Crystal  Space group  System  Functional  Remark  Formation energy [eV]
Mg2Ir3Zn3  Amm2  neutral N interstitial, 24-atom cell, from the pure elements  HSE06 hybrid DFT  doubtful: it includes the strain energy of another functional's geometry  1.16
Ag1 Sb1 Se3  C2/m  neutral selenium-on-silver antisite defect (Se_Ag), 30-atom supercell, elemental reference states  HSE06 hybrid DFT  doubtful: it includes the strain energy of another functional's geometry  0.84
In2Ga2AlAs5  I-4m2  neutral Ga vacancy, 30-atom cell, from the pure elements  PET-OMat-S (machine-learned potential)  -  3.04
MgPd4Sb  C2/m  neutral Sb-on-Pd antisite (next to 3 Mg, 7 Pd and 2 Sb), 36-atom cell, from the pure elements  HSE06 hybrid DFT  doubtful: it includes the strain energy of another functional's geometry  0.67
Fe4 Ti3 Zr1  P4/mmm  neutral vacant titanium site (Va_Ti) (site 3 of 3), 32-atom supercell, elemental reference states  r2SCAN+rVV10  -  4.70
Al1 As6 In5  Pm  neutral interstitial arsenic (As_i), 24-atom supercell, elemental reference states  r2SCAN meta-GGA  -  2.98
GaBP2  P3m1  neutral B-on-Ga antisite (site 1 of 2), 32-atom cell, from the pure elements  MACE-MPA-0 (machine-learned potential)  -  -0.07
As4 Ga5 Sb1  I-4m2  neutral copper at an interstitial site (Cu_i), 30-atom supercell, elemental reference states  BEEF-vdW  doubtful: it includes the strain energy of another functional's geometry  1.92